Calculated properties

Q: What does r2SCAN on r2SCAN+rVV10 geometries give for a surface Si atom (bonded to O and 2 C, and to O of the adsorbate; 1.3 Å below the adsorbate-free surface's top heavy atom) beside reacted hexafluoroacetylacetone (enol) (turned into C6H5F6O2 (with CH3 from the slab, on Si)) on (101) surface of α-cristobalite SiO2 bearing 2.4 trimethylsiloxy and 2.4 OH groups per square nanometer (θ = 0.61 nm⁻²) (remark: one of several forms of this termination; other products may be lower)?
A: The Si Bader charge (ground state) is 3.00 e and the Q_Bader of Si (final state, incl. core-hole charge) is 2.56 e.

Task: estimate the r2SCAN on r2SCAN+rVV10 geometries result for a surface Si atom (bonded to 3 Si, and to F of the adsorbate; 2.8 Å below the adsorbate-free surface's top heavy atom; one of 2 alike) beside reacted ClF3 (split into Cl (on Si) and 3 × F (on Si)) on Si(100)(2×1) with 0.5 ML OH and 0.5 ML H paired on each dimer, with OH confined to one side of the row (θ = 0.85 nm⁻²) (remark: other products may be lower).
Answer: Si Bader charge (ground state) 0.69 e, Q_Bader of Si (final state, incl. core-hole charge) -0.35 e and max–min spread in initial-state Si 2p3/2 chemical shifts among like atoms 0.12 eV